{"compound": "ZnIn4Sb4S", "space_group": "R3m", "method": "DFT (PBEsol)", "lowest optical phonon at the zone centre (negative if imaginary) [cm⁻¹]": 20.26}
{"compound": "Al₂CuMo", "space_group": "#123", "method": "DFT (PBEsol)", "volume [Å³/atom]": 13.8}
{"compound": "GaBaAs", "space_group": "#156", "method": "DFT (LDA)", "volume [Å³/atom]": 26.8}
{"compound": "Y₂ZnGeO₆", "space_group": "#148", "method": "DFT (r2SCAN)", "mean electron effective mass [m_e]": 0.51}